| Formula | Case | Functional | Average length of the stretching bonds [Å] | Axial component of the bond's Cartesian interatomic force constant [eV/Å²] | Band composition (share of the assigned motion) [%] |
|---|---|---|---|---|---|
| (101) surface of α-cristobalite SiO2 with 4.9 Q³ silanols/nm² | band of the Si-O stretch of OH bonded to Si (mixed with the bend of OH bonded to Si; motion of the slab's own bonds; the higher in wavenumber of 2 such; 4 modes per cell), A_cell = 1.6 nm² | r2SCAN+rVV10 | 1.629 | 26.5 | 46 |